{"formula": "beta-Ga2O3", "sg": "C2/m", "case": "+1.5% biaxial strain in the (010) plane", "experimental value": "unstrained Ga2O3 (β, monoclinic, C2/m): static permittivity = 10", "xc": "PBEsol", "static dielectric constant": 12.1}
{"formula": "Na2AlInH8", "sg": "Amm2", "xc": "r2SCAN+D3(BJ)-ATM", "static dielectric constant": 7.1}
{"formula": "LuNbO4", "sg": "Cmcm", "experimental value": "LuNbO4 (C2/c): static permittivity = 17.4 (ceramic, microwave frequency (GHz))", "xc": "PBEsol", "static dielectric constant": 10.6}
{"formula": "Mg₂STe₄Zn₃", "sg": "R3m, no. 160", "case": "ε_biax = +0.5% in the (112̄0) plane", "xc": "r2SCAN", "static dielectric constant": 9.2}